Computed values

We ran r2SCAN meta-GGA on Ca2Cu2As3 [Cmcm] and found that its calcium 3d density of states at the Fermi energy per eV per calcium atom is 0.15, its copper 3d density of states at the Fermi energy per eV per copper atom is 0.19, its arsenic 4s density of states at the Fermi energy per eV per arsenic atom is 0.015 and its arsenic 4p density of states at the Fermi energy per eV per arsenic atom is 0.46.
When Rb₂CaZn₂O₄ [No. 12] is calculated with r2SCAN meta-GGA, the Ca quadrupolar coupling constant CQ (absolute value) is 6.46 MHz, the highest zero-field quadrupole resonance frequency of the Ca nuclei is 1.37 MHz, the Vzz at the Zn nucleus is 6.31 ×10²¹ V/m², the electric field gradient asymmetry η at the zinc nucleus is 0.93, the Zn quadrupolar coupling constant CQ (absolute value) is 18.6 MHz and the highest zero-field quadrupole resonance frequency of the Zn nuclei is 4.98 MHz.